{"formula": "4H-SiC", "case": "substitutional ruthenium impurity at the silicon site, energetically preferred configuration in each charge state", "xc": "r2SCAN meta-GGA", "remark": "not checked against measurements", "lowest principal value of the defect elastic dipole, q = -1, Fermi energy at the valence-band maximum (expansion positive) [eV]": 5.2, "second-largest principal value of the elastic dipole tensor Pij at q = -1 with the Fermi level at the valence band edge (positive sign for expansion) [eV]": 5.2, "largest principal elastic dipole component, q = -1, Fermi level referenced to and set at the VBM (positive sign for lattice dilation) [eV]": 15.4}
{"formula": "ferroelectric orthorhombic HfO₂", "case": "pair made of a substitutional carbon impurity at the oxygen site and a substitutional fluorine impurity at the oxygen site, energetically preferred configuration in each charge state", "xc": "HSE06 hybrid DFT", "remark": "not checked against measurements", "lowest principal value of the defect elastic dipole, q = +1, Fermi energy at the valence-band maximum (expansion positive) [eV]": 4.0, "second-largest principal value of the elastic dipole tensor Pij at q = +1 with the Fermi level at the valence band edge (positive sign for expansion) [eV]": 10.9, "largest principal elastic dipole component, q = +1, Fermi level referenced to and set at the VBM (positive sign for lattice dilation) [eV]": 15.9}